Simulation summary

1. Al₃PAs₂ [P3m1, trigonal]: PBEsol E_form -0.47 eV atom⁻¹
2. lanthanum yttrium oxide [P3̄m1, trigonal], +3% equibiaxial strain in (0001): PBEsol calculated minimum direct band gap 3.771 eV
3. Sn₅S₃Se₇ [P3m1, trigonal]: optB88-vdW calculated energy band gap 0.41 eV
4. SnGe₄Si₇ [Cm, monoclinic], under uniaxial strain of +2.25% in the [010] direction: LDA calculated energy band gap 0.22 eV
5. Cd5Se4Te [I-4m2]: PET-OMat-S (machine-learned potential) E_form -0.59 eV atom⁻¹
6. Co₂ZrSi₂ [I4/mmm, tetragonal], under +0.75% shear between [100] and [001]: LDA N(E) within ~0.2 eV of E_F 0.519 states/eV per atom
7. CoPd [R3̄m, rhombohedral], at p = 6 GPa: PBEsol ΔV/V -2.591 %
8. Cs₂Ge₂Br₃I₃ [Cm, monoclinic]: LAK hole effective mass (harmonic mean over directions) 0.048 m_e
9. LaSbTe [P4/nmm], -0.8% biaxial strain in the (110) plane: PBE average volume per atom 31.0 Å^3/atom
10. rhodium ditelluride [P3̄m1, trigonal], at the lattice parameters of NiTe₂: PBE+D3(BJ) N(E) within ~0.2 eV of E_F 0.498 states/eV per atom, Fermi velocity averaged over the Fermi surface 7.315 10⁵ m/s, ħω_p (directional average) 6.293 eV, basal-plane Drude plasma energy ħω_p 6.678 eV, c-axis Drude plasma frequency 5.440 eV, direction-averaged ρλ 10.67 10⁻¹⁶ Ω m²
11. alpha-lithium aluminate, -2.4% equibiaxial strain in (0001): PBEsol lowest zone-center optical phonon frequency (negative if imaginary) 281.9 cm^-1, one-third of the trace of the high-frequency dielectric tensor 3.081
12. FeNiO₂ [C2/m, monoclinic], -1% equibiaxial strain in (100): revPBE average volume per atom 9.8 Å^3/atom
13. VSSe [P3m1, trigonal]: PBE+D3(BJ) N(E) within ~0.4 eV of E_F 0.504 states/eV per atom, spin polarization near E_F -14.82 %, highest spin magnetic moment among all atomic sites 0.774 Bohr magnetons
14. K2InCoF6 [Fm-3m]: PET-OMat-S (machine-learned potential) average volume per atom 16.3 Å^3/atom
15. HfZrNi₂Si₄ [Pm, monoclinic]: PET-OMat-S (machine-learned potential) E_form -0.58 eV atom⁻¹
16. CaCo₂SnO₆ [R32, rhombohedral]: PBE+U calculated energy band gap 0.97 eV